Relaxed structures from a DFT study of Al(CH3)3 adsorbed on Al/Ni-terminated NiAl(110) precovered with 3.0 Me-amd per nm²

They can include metastable forms and reference structures, such as a clean host or a free molecule. Learned potentials proposed many of the starting structures, and made any amorphous part.

A slab (Al57C23H54N10Ni56), relaxed in rev-vdW-DF2 with the first 56 atoms held:
200
Lattice="14.112 0 0 -4.704 11.6418 0 0 0 27.5" pbc="T T F"
Ni 0 0 6
Ni 7.056 0 6
Al 4.704 0.832 6
Al 11.76 0.832 6
Ni 2.352 1.663 6
Ni 9.408 1.663 6
Al 0 2.495 6
Al 7.056 2.495 6
Ni 4.704 3.326 6
Ni 11.76 3.326 6
Al 2.352 4.158 6
Al 9.408 4.158 6
Ni 0 4.989 6
Ni 7.056 4.989 6
Al -2.352 5.821 6
Al 4.704 5.821 6
Ni 2.352 6.652 6
Ni 9.408 6.652 6
Al 0 7.484 6
Al 7.056 7.484 6
Ni -2.352 8.316 6
Ni 4.704 8.316 6
Al 2.352 9.147 6
Al 9.408 9.147 6
Ni 0 9.979 6
Ni 7.056 9.979 6
Al -2.352 10.81 6
Al 4.704 10.81 6
Ni 3.528 0 8.037
Ni 10.584 0 8.037
Al 1.176 0.832 8.037
Al 8.232 0.832 8.037
Ni 5.88 1.663 8.037
Ni 12.936 1.663 8.037
Al 3.528 2.495 8.037
Al 10.584 2.495 8.037
Ni 1.176 3.326 8.037
Ni 8.232 3.326 8.037
Al -1.176 4.158 8.037
Al 5.88 4.158 8.037
Ni 3.528 4.989 8.037
Ni 10.584 4.989 8.037
Al 1.176 5.821 8.037
Al 8.232 5.821 8.037
Ni -1.176 6.652 8.037
Ni 5.88 6.652 8.037
Al 3.528 7.484 8.037
Al 10.584 7.484 8.037
Ni 1.176 8.316 8.037
Ni 8.232 8.316 8.037
Al -1.176 9.147 8.037
Al 5.88 9.147 8.037
Ni -3.528 9.979 8.037
Ni 3.528 9.979 8.037
Al 1.176 10.81 8.037
Al 8.232 10.81 8.037
Al 4.713 0.841 10.019
Al 11.766 0.816 10.007
Ni 9.401 1.627 10.036
Ni 2.377 1.688 10.01
Al -0.003 2.487 10.035
Al 7.058 2.485 10.041
Al 9.405 4.139 9.999
Al 2.359 4.174 10.034
Ni 7.047 4.949 10.021
Al 4.705 5.821 10.026
Ni 2.366 6.689 10.008
Al 7.045 7.451 10.016
Al 2.363 9.154 10.008
Ni 7.048 9.936 10.035
Ni 0.022 10.003 10.007
Al 4.713 10.796 10.045
Ni -4.691 11.611 10.032
Ni 4.699 3.342 10.147
Ni 11.777 3.326 10.078
Ni -0.027 4.992 10.108
Al -2.328 5.825 10.143
Ni 9.43 6.651 10.077
Al -0.018 7.474 10.089
Ni 4.712 8.297 10.146
Al 9.446 9.146 10.117
Al -2.37 10.785 10.082
Ni 2.356 11.635 10.124
Ni -2.369 8.282 10.187
Ni 3.568 0.085 11.904
Ni 12.925 1.594 11.922
Ni 5.874 1.663 11.899
Ni 8.253 3.29 11.918
Ni 1.175 3.359 11.902
Ni 10.481 4.904 11.927
Ni 3.562 5.046 11.92
Ni 5.864 6.598 11.929
Ni 8.129 8.259 11.899
Ni 1.264 8.393 11.914
Ni 3.515 9.954 11.896
Ni 5.912 11.615 11.914
Al 1.193 0.889 12.041
Al 10.572 2.444 12.111
Al 8.176 5.779 12.108
Al 1.257 5.859 12.087
Al -1.091 9.227 12.053
Al 8.223 10.779 12.087
Ni -1.106 6.65 12.189
Ni -3.478 9.973 12.212
Al -1.199 4.109 12.319
Al 10.544 7.432 12.329
Al 8.243 0.801 12.382
Al 3.517 2.54 12.411
Al 5.892 4.131 12.413
Al 5.855 9.127 12.428
Al 1.186 10.842 12.442
Al 3.545 7.494 12.499
N -0.839 6.486 14.169
N -3.567 9.898 14.202
N 8.171 0.432 14.333
H 12.802 2.122 14.327
N 3.588 3.003 14.349
N 5.808 3.678 14.346
N -1.163 4.2 14.261
N 10.286 7.597 14.259
H 0.285 8.248 14.321
H 1.866 0.204 14.377
H 10.259 0.522 14.36
H 1.528 2.67 14.377
H 7.895 3.701 14.386
H 10.298 5.512 14.407
N 5.752 8.92 14.393
H 7.768 9.456 14.417
N 1.283 11.285 14.376
N 3.766 7.698 14.461
H -0.729 10.753 14.458
H 2.091 6.462 14.642
H -1.411 8.414 14.822
C -0.953 5.37 14.886
C -0.539 7.738 14.851
C 10.304 8.785 14.887
C 7.076 0.082 15.016
C 12.816 2.97 15.035
C 4.684 3.394 15.011
C 10.059 6.388 15.036
C -3.44 11.137 14.964
C 9.42 0.621 15.07
C 2.329 2.945 15.084
C 7.054 3.808 15.094
C 4.758 8.345 15.081
C 6.941 9.333 15.135
C 0.054 11.114 15.142
H -4.422 11.614 15.155
H 9 6.281 15.346
C 2.761 7.047 15.292
H 9.489 1.622 15.532
H 2.049 3.925 15.513
H 4.393 0.427 15.562
H 11.873 2.933 15.61
H 7.152 4.798 15.577
H -0.453 2.806 15.729
H 6.815 10.297 15.663
H 2.136 7.768 15.848
H 2.348 2.198 15.899
H 7.167 3.023 15.859
H 10.709 6.337 15.932
H -0.23 7.616 15.901
H 7.255 8.568 15.863
H -2.919 10.999 15.927
H 4.857 11.497 15.85
H 3.214 6.347 16.017
H 0.163 10.381 15.964
C -0.833 5.384 16.397
C 10.059 8.84 16.38
C 7.046 0.179 16.526
C 4.615 3.54 16.515
H 9.724 3.743 16.521
C 4.75 8.417 16.593
H 0.228 5.369 16.706
H 9.413 8.018 16.706
H 9.572 9.777 16.676
H 3.781 4.204 16.786
H -1.317 4.507 16.839
H -1.291 6.276 16.839
H 6.126 0.682 16.855
H 7.9 0.733 16.925
H 5.533 3.959 16.937
H -3.104 8.764 16.94
H 4.414 2.572 17.003
H 5.092 7.468 17.04
H 3.731 8.597 16.963
H 5.397 9.215 16.969
H 2.335 10.817 16.983
H 7.269 6.345 17.265
C 9.695 3.709 17.624
H 8.847 3.056 17.89
H 10.62 3.214 17.96
C 7.682 6.352 18.287
Al 9.466 5.517 18.359
H 7.664 7.391 18.649
H 6.972 5.777 18.908
H 10.969 7.487 19.142
H -2.207 5.97 19.173
C 10.912 6.408 19.352
H 10.714 6.318 20.436

A slab (Al57C23H54N10Ni56), relaxed in rev-vdW-DF2 with the first 56 atoms held:
200
Lattice="14.112 0 0 -4.704 11.6418 0 0 0 27.5" pbc="T T F"
Ni 0 0 6
Ni 7.056 0 6
Al 4.704 0.832 6
Al 11.76 0.832 6
Ni 2.352 1.663 6
Ni 9.408 1.663 6
Al 0 2.495 6
Al 7.056 2.495 6
Ni 4.704 3.326 6
Ni 11.76 3.326 6
Al 2.352 4.158 6
Al 9.408 4.158 6
Ni 0 4.989 6
Ni 7.056 4.989 6
Al -2.352 5.821 6
Al 4.704 5.821 6
Ni 2.352 6.652 6
Ni 9.408 6.652 6
Al 0 7.484 6
Al 7.056 7.484 6
Ni -2.352 8.316 6
Ni 4.704 8.316 6
Al 2.352 9.147 6
Al 9.408 9.147 6
Ni 0 9.979 6
Ni 7.056 9.979 6
Al -2.352 10.81 6
Al 4.704 10.81 6
Ni 3.528 0 8.037
Ni 10.584 0 8.037
Al 1.176 0.832 8.037
Al 8.232 0.832 8.037
Ni 5.88 1.663 8.037
Ni 12.936 1.663 8.037
Al 3.528 2.495 8.037
Al 10.584 2.495 8.037
Ni 1.176 3.326 8.037
Ni 8.232 3.326 8.037
Al -1.176 4.158 8.037
Al 5.88 4.158 8.037
Ni 3.528 4.989 8.037
Ni 10.584 4.989 8.037
Al 1.176 5.821 8.037
Al 8.232 5.821 8.037
Ni -1.176 6.652 8.037
Ni 5.88 6.652 8.037
Al 3.528 7.484 8.037
Al 10.584 7.484 8.037
Ni 1.176 8.316 8.037
Ni 8.232 8.316 8.037
Al -1.176 9.147 8.037
Al 5.88 9.147 8.037
Ni -3.528 9.979 8.037
Ni 3.528 9.979 8.037
Al 1.176 10.81 8.037
Al 8.232 10.81 8.037
Al 4.713 0.841 10.019
Al 11.766 0.816 10.007
Ni 9.4 1.628 10.036
Ni 2.377 1.688 10.011
Al -0.003 2.487 10.035
Al 7.058 2.485 10.041
Al 9.405 4.139 9.999
Al 2.36 4.174 10.035
Ni 7.046 4.949 10.02
Al 4.705 5.821 10.027
Ni 2.366 6.689 10.008
Al 7.045 7.451 10.016
Al 2.363 9.154 10.008
Ni 7.048 9.936 10.035
Ni 0.022 10.003 10.007
Al 4.713 10.796 10.045
Ni -4.691 11.612 10.032
Ni 4.7 3.342 10.148
Ni 11.777 3.326 10.078
Ni -0.027 4.992 10.108
Al -2.328 5.825 10.143
Ni 9.431 6.651 10.077
Al -0.018 7.474 10.089
Ni 4.712 8.297 10.146
Al 9.446 9.146 10.117
Al -2.37 10.785 10.082
Ni 2.356 11.636 10.124
Ni -2.369 8.283 10.187
Ni 3.568 0.085 11.904
Ni 12.925 1.594 11.922
Ni 5.874 1.663 11.899
Ni 8.253 3.291 11.917
Ni 1.174 3.359 11.902
Ni 10.481 4.904 11.926
Ni 3.562 5.047 11.92
Ni 5.864 6.598 11.929
Ni 8.129 8.259 11.899
Ni 1.265 8.393 11.914
Ni 3.515 9.955 11.896
Ni 5.912 11.615 11.914
Al 1.193 0.889 12.042
Al 10.572 2.444 12.111
Al 8.176 5.779 12.108
Al 1.257 5.859 12.087
Al -1.091 9.227 12.053
Al 8.223 10.779 12.087
Ni -1.106 6.65 12.189
Ni -3.478 9.973 12.212
Al -1.199 4.109 12.319
Al 10.544 7.432 12.328
Al 8.243 0.801 12.382
Al 3.517 2.54 12.411
Al 5.892 4.131 12.414
Al 5.855 9.127 12.428
Al 1.186 10.843 12.443
Al 3.546 7.494 12.5
N -0.839 6.486 14.169
N -3.568 9.897 14.202
N 8.17 0.437 14.334
H 12.803 2.122 14.329
N 3.588 3.003 14.348
N 5.808 3.677 14.346
N -1.164 4.2 14.261
N 10.286 7.596 14.258
H 0.284 8.249 14.32
H 1.863 0.204 14.377
H 10.257 0.532 14.363
H 1.528 2.67 14.376
H 7.896 3.696 14.387
H 10.3 5.511 14.407
N 5.752 8.925 14.393
H 7.768 9.458 14.418
N 1.283 11.286 14.376
N 3.766 7.702 14.461
H -0.728 10.752 14.459
H 2.092 6.465 14.644
H -1.412 8.414 14.822
C -0.954 5.37 14.885
C -0.539 7.739 14.851
C 10.303 8.784 14.887
C 7.075 0.088 15.016
C 12.815 2.971 15.035
C 4.683 3.394 15.01
C 10.06 6.387 15.035
C -3.442 11.136 14.965
C 9.417 0.632 15.072
C 2.328 2.946 15.082
C 7.055 3.808 15.095
C 4.756 8.352 15.081
C 6.939 9.34 15.134
C 0.054 11.115 15.142
H -4.423 11.612 15.158
H 9.002 6.279 15.345
C 2.761 7.052 15.293
H 9.483 1.635 15.53
H 2.048 3.927 15.509
H 4.39 0.429 15.559
H 11.871 2.934 15.609
H 7.153 4.801 15.572
H -0.455 2.808 15.732
H 6.813 10.308 15.657
H 2.134 7.774 15.846
H 2.346 2.2 15.899
H 7.166 3.028 15.864
H 10.71 6.337 15.931
H -0.229 7.618 15.9
H 7.251 8.579 15.867
H -2.919 10.998 15.927
H 4.855 11.512 15.856
H 3.213 6.354 16.02
H 0.163 10.385 15.965
C -0.834 5.383 16.397
C 10.058 8.837 16.38
C 7.042 0.192 16.525
C 4.613 3.541 16.514
H 9.73 3.751 16.54
C 4.744 8.43 16.592
H 0.226 5.358 16.707
H 9.404 8.019 16.702
H 9.578 9.776 16.678
H 3.784 4.212 16.783
H -1.328 4.512 16.839
H -1.284 6.28 16.838
H 6.12 0.694 16.85
H 7.894 0.749 16.923
H 5.533 3.953 16.938
H -3.106 8.75 16.941
H 4.402 2.574 17.002
H 5.083 7.482 17.044
H 3.726 8.615 16.958
H 5.393 9.228 16.966
H 2.332 10.831 16.987
H 7.257 6.344 17.253
C 9.703 3.726 17.643
H 8.863 3.064 17.915
H 10.633 3.244 17.982
C 7.661 6.353 18.278
Al 9.453 5.537 18.365
H 7.63 7.392 18.642
H 6.951 5.77 18.892
H -2.218 6.07 19.119
H 10.882 7.535 19.216
C 10.888 6.444 19.359
H 10.737 6.274 20.441

A slab (Al57C23H54N10Ni56), relaxed in rev-vdW-DF2 with the first 56 atoms held:
200
Lattice="14.112 0 0 -4.704 11.6418 0 0 0 27.5" pbc="T T F"
Ni 0 0 6
Ni 7.056 0 6
Al 4.704 0.832 6
Al 11.76 0.832 6
Ni 2.352 1.663 6
Ni 9.408 1.663 6
Al 0 2.495 6
Al 7.056 2.495 6
Ni 4.704 3.326 6
Ni 11.76 3.326 6
Al 2.352 4.158 6
Al 9.408 4.158 6
Ni 0 4.989 6
Ni 7.056 4.989 6
Al -2.352 5.821 6
Al 4.704 5.821 6
Ni 2.352 6.652 6
Ni 9.408 6.652 6
Al 0 7.484 6
Al 7.056 7.484 6
Ni -2.352 8.316 6
Ni 4.704 8.316 6
Al 2.352 9.147 6
Al 9.408 9.147 6
Ni 0 9.979 6
Ni 7.056 9.979 6
Al -2.352 10.81 6
Al 4.704 10.81 6
Ni 3.528 0 8.037
Ni 10.584 0 8.037
Al 1.176 0.832 8.037
Al 8.232 0.832 8.037
Ni 5.88 1.663 8.037
Ni 12.936 1.663 8.037
Al 3.528 2.495 8.037
Al 10.584 2.495 8.037
Ni 1.176 3.326 8.037
Ni 8.232 3.326 8.037
Al -1.176 4.158 8.037
Al 5.88 4.158 8.037
Ni 3.528 4.989 8.037
Ni 10.584 4.989 8.037
Al 1.176 5.821 8.037
Al 8.232 5.821 8.037
Ni -1.176 6.652 8.037
Ni 5.88 6.652 8.037
Al 3.528 7.484 8.037
Al 10.584 7.484 8.037
Ni 1.176 8.316 8.037
Ni 8.232 8.316 8.037
Al -1.176 9.147 8.037
Al 5.88 9.147 8.037
Ni -3.528 9.979 8.037
Ni 3.528 9.979 8.037
Al 1.176 10.81 8.037
Al 8.232 10.81 8.037
Ni 14.077 0.022 9.993
Ni 9.419 1.689 10.007
Al -0.028 2.484 10.012
Ni 11.752 3.324 9.987
Al 2.311 4.139 10.012
Al 9.401 4.186 10.001
Al 4.713 5.834 10.046
Al 2.363 9.13 10.04
Al 9.419 9.162 10.024
Al -2.353 10.815 9.985
Ni 2.385 11.629 9.992
Al 4.74 0.849 10.099
Al 11.732 0.817 10.105
Ni 2.372 1.668 10.054
Al 7.013 2.472 10.062
Ni 4.66 3.29 10.058
Ni -0.011 5.013 10.077
Ni 7.07 5.014 10.063
Al -2.337 5.86 10.066
Ni 2.332 6.633 10.123
Ni 9.392 6.679 10.146
Al 7.017 7.462 10.132
Ni -0.011 9.941 10.071
Ni 7.027 9.975 10.115
Al 4.776 10.86 10.057
Al -0.015 7.476 10.154
Ni -2.335 8.321 10.181
Ni 4.74 8.349 10.197
Ni 1.126 3.282 11.905
Ni 8.264 3.349 11.89
Ni 3.49 4.866 11.869
Ni 10.558 5.002 11.888
Ni 8.261 8.386 11.904
Ni -3.457 10.029 11.903
Ni 3.616 10.066 11.874
Ni -1.239 11.592 11.889
Al 8.253 0.883 12.011
Ni 12.914 1.678 12.023
Al 5.907 4.096 12
Ni 1.244 8.36 12.015
Al 1.185 10.861 12.016
Al 1.129 0.808 12.084
Al 10.568 2.581 12.077
Al -1.214 4.113 12.055
Al 8.3 10.832 12.106
Ni 5.753 6.524 12.154
Ni -1.278 6.662 12.167
Al 3.497 7.467 12.166
Ni 5.858 1.691 12.272
Al 1.152 5.745 12.253
Ni 10.65 0.062 12.375
Al 3.43 2.425 12.404
Al 8.234 5.812 12.367
Al 10.51 7.529 12.35
Al 5.967 9.094 12.432
Al -1.124 9.178 12.375
H 3.233 9.919 13.817
N 2.433 7.974 13.879
H 3.869 4.983 13.989
N 5.357 6.459 14.104
N -1.357 6.748 14.143
N 1.482 5.896 14.2
N 9.884 7.784 14.234
H -3.407 9.708 14.157
Al 11.967 1.336 14.256
N 5.759 1.783 14.264
N 3.463 2.013 14.332
N 8.537 5.905 14.332
N -0.822 8.981 14.3
C 10.046 0.05 14.363
H 1.378 1.936 14.394
H 7.823 1.998 14.396
H 0.848 3.933 14.415
H 7.605 4.059 14.425
H 11.227 5.344 14.413
N 6.212 8.588 14.357
H 4.931 10.684 14.449
H -0.49 11.024 14.414
H -1.27 4.666 14.497
H 9.249 0.769 14.553
C 2.857 9.197 14.569
H 5.396 4.408 14.669
C 4.712 5.274 14.65
C 2.014 6.98 14.718
H 7.46 10.222 14.69
H 10.366 3.432 14.828
C -1.866 5.551 14.777
C 5.762 7.438 14.897
C -1.059 7.797 14.895
C 10.296 9.011 14.912
C 6.994 1.642 15.021
C 2.232 1.712 15.05
C 4.631 1.801 14.962
C 1.254 4.736 15.047
C 9.238 6.85 14.95
C 8.014 4.801 15.125
H 2.015 9.693 15.077
C -0.641 10.176 15.102
H 10.692 0.115 15.264
H 2.158 0.645 15.317
H 7.193 0.585 15.283
H 3.672 9.024 15.29
C 6.973 9.429 15.264
H 9.336 11.586 15.289
C 11.016 2.73 15.366
H 9.453 9.525 15.387
H 2.193 4.37 15.491
C 13.263 0.64 15.627
H 8.79 4.298 15.722
H 4.299 5.407 15.662
H -3.044 8.854 15.673
H -1.526 10.406 15.725
H 7.202 5.121 15.799
H 7.763 8.856 15.767
H 0.235 10.132 15.774
H 11.762 3.313 15.931
H 0.532 4.933 15.856
H -1.892 5.594 15.876
H -0.342 1.538 16.022
H 7.01 2.234 15.953
H 2.097 2.308 15.969
H 6.359 9.902 16.05
H 10.397 2.198 16.112
C 2.213 7.14 16.204
H 3.277 7.256 16.443
C 5.762 7.327 16.409
C -1.004 7.684 16.409
H 12.732 0.185 16.484
C 4.668 1.589 16.462
C 9.379 6.804 16.457
H 1.714 8.049 16.565
H 5.377 0.796 16.735
H 10.194 6.104 16.71
H -0.452 6.791 16.723
H 1.828 6.286 16.768
H 5.365 6.378 16.778
H 6.784 7.426 16.794
H -2.01 7.608 16.849
H 3.687 1.323 16.866
H 9.626 7.782 16.882
H 5.193 8.154 16.863
H -0.522 8.558 16.859
H 5.002 2.51 16.969
H 8.481 6.42 16.952

A slab (Al57C23H54N10Ni56), relaxed in rev-vdW-DF2 with the first 56 atoms held:
200
Lattice="14.112 0 0 -4.704 11.6418 0 0 0 27.5" pbc="T T F"
Ni 0 0 6
Ni 7.056 0 6
Al 4.704 0.832 6
Al 11.76 0.832 6
Ni 2.352 1.663 6
Ni 9.408 1.663 6
Al 0 2.495 6
Al 7.056 2.495 6
Ni 4.704 3.326 6
Ni 11.76 3.326 6
Al 2.352 4.158 6
Al 9.408 4.158 6
Ni 0 4.989 6
Ni 7.056 4.989 6
Al -2.352 5.821 6
Al 4.704 5.821 6
Ni 2.352 6.652 6
Ni 9.408 6.652 6
Al 0 7.484 6
Al 7.056 7.484 6
Ni -2.352 8.316 6
Ni 4.704 8.316 6
Al 2.352 9.147 6
Al 9.408 9.147 6
Ni 0 9.979 6
Ni 7.056 9.979 6
Al -2.352 10.81 6
Al 4.704 10.81 6
Ni 3.528 0 8.037
Ni 10.584 0 8.037
Al 1.176 0.832 8.037
Al 8.232 0.832 8.037
Ni 5.88 1.663 8.037
Ni 12.936 1.663 8.037
Al 3.528 2.495 8.037
Al 10.584 2.495 8.037
Ni 1.176 3.326 8.037
Ni 8.232 3.326 8.037
Al -1.176 4.158 8.037
Al 5.88 4.158 8.037
Ni 3.528 4.989 8.037
Ni 10.584 4.989 8.037
Al 1.176 5.821 8.037
Al 8.232 5.821 8.037
Ni -1.176 6.652 8.037
Ni 5.88 6.652 8.037
Al 3.528 7.484 8.037
Al 10.584 7.484 8.037
Ni 1.176 8.316 8.037
Ni 8.232 8.316 8.037
Al -1.176 9.147 8.037
Al 5.88 9.147 8.037
Ni -3.528 9.979 8.037
Ni 3.528 9.979 8.037
Al 1.176 10.81 8.037
Al 8.232 10.81 8.037
Al 4.714 0.842 10.02
Al 11.765 0.815 10.01
Ni 9.399 1.626 10.036
Ni 2.378 1.688 10.012
Al -0.003 2.486 10.037
Al 7.058 2.484 10.039
Al 9.403 4.136 9.998
Al 2.36 4.173 10.034
Ni 7.044 4.949 10.016
Al 4.704 5.821 10.026
Ni 2.368 6.69 10.009
Al 7.044 7.451 10.014
Al 2.365 9.156 10.008
Ni 7.046 9.936 10.035
Ni 0.025 10.004 10.007
Al 4.713 10.796 10.046
Ni -4.691 11.61 10.035
Ni 4.701 3.341 10.145
Ni 11.777 3.325 10.078
Ni -0.026 4.992 10.108
Al -2.327 5.824 10.143
Ni 9.431 6.649 10.078
Al -0.014 7.476 10.087
Ni 4.713 8.297 10.146
Al 9.444 9.144 10.116
Al -2.369 10.786 10.082
Ni 2.357 11.637 10.126
Ni -2.367 8.283 10.184
Ni 3.572 0.087 11.907
Ni 12.927 1.596 11.927
Ni 5.88 1.666 11.901
Ni 8.245 3.287 11.919
Ni 1.176 3.358 11.905
Ni 10.477 4.898 11.922
Ni 3.562 5.042 11.918
Ni 5.863 6.598 11.926
Ni 8.123 8.258 11.899
Ni 1.269 8.399 11.917
Ni 3.517 9.957 11.901
Ni 5.906 11.612 11.919
Al 1.195 0.887 12.044
Al 10.57 2.441 12.11
Al 8.171 5.776 12.098
Al 1.259 5.859 12.083
Al -1.089 9.231 12.05
Al 8.22 10.779 12.087
Ni -1.097 6.656 12.181
Ni -3.482 9.964 12.204
Al -1.199 4.111 12.323
Al 10.546 7.427 12.316
Al 8.246 0.804 12.401
Al 3.522 2.541 12.421
Al 5.891 4.13 12.429
Al 5.85 9.128 12.442
Al 3.544 7.495 12.502
Al 1.191 10.849 12.455
N -0.82 6.501 14.156
N 10.287 7.568 14.24
N -3.562 9.866 14.189
H 1.514 2.788 14.339
N -1.171 4.22 14.267
H 0.346 8.238 14.328
H 1.924 0.149 14.377
N 8.171 0.463 14.358
H 10.256 0.612 14.401
H 12.708 2.151 14.351
N 3.59 2.986 14.367
N 5.797 3.71 14.372
H 7.859 4.031 14.441
H 10.261 5.483 14.357
N 5.753 8.902 14.408
H 7.733 9.568 14.432
N 1.292 11.289 14.391
N 3.787 7.642 14.468
H -0.719 10.752 14.458
H 2.14 6.366 14.619
C -0.509 7.753 14.833
H -1.364 8.449 14.762
C -0.939 5.392 14.882
C 10.316 8.75 14.875
C -3.433 11.107 14.942
C 7.081 0.088 15.036
C 4.685 3.375 15.033
C 10.051 6.35 15.007
C 9.409 0.682 15.104
C 2.32 2.93 15.081
C 12.784 3.003 15.05
C 7.016 3.93 15.144
C 4.788 8.274 15.091
H -4.409 11.617 15.068
C 6.932 9.337 15.153
C 0.062 11.099 15.152
H 8.999 6.263 15.338
C 2.82 6.919 15.286
H 4.398 0.404 15.589
H 9.447 1.686 15.57
H 2.098 3.867 15.622
H -0.466 2.805 15.714
H 11.863 3.009 15.666
H 2.272 2.084 15.798
H 7.249 3.082 15.81
H 6.966 4.853 15.753
H 7.316 8.543 15.814
H 6.756 10.247 15.756
H 3.303 6.176 15.947
H 10.705 6.273 15.892
H -0.248 7.639 15.896
H 2.199 7.591 15.906
H -2.971 10.966 15.933
H 4.863 11.561 15.884
H 0.167 10.351 15.959
C -0.793 5.426 16.391
C 10.098 8.799 16.374
C 7.076 0.139 16.549
C 4.689 3.453 16.544
C 4.847 8.252 16.604
H 0.263 5.558 16.68
H 9.516 7.938 16.721
H 9.566 9.71 16.673
H -1.359 6.255 16.835
H 6.091 0.429 16.932
H 13.087 0.534 16.923
H 7.821 0.84 16.94
H -1.148 4.499 16.851
H 4.917 4.48 16.876
H -3.048 8.784 16.91
H 5.481 2.811 16.958
H 3.738 3.15 16.989
H 5.363 7.341 16.96
H 3.843 8.248 17.043
H 5.393 9.115 17
H 2.597 10.783 16.965
H 3.254 0.526 17.82
C 13.221 0.658 18.012
H 1.59 3.845 18.035
H 12.406 1.312 18.359
Al 0.89 1.389 18.426
H -2.437 10.803 18.382
C 2.478 0.229 18.546
H 8.367 11.303 18.46
C 1.128 3.293 18.871
H 0.184 3.806 19.108
H 2.942 0.327 19.543
H 1.806 3.416 19.732
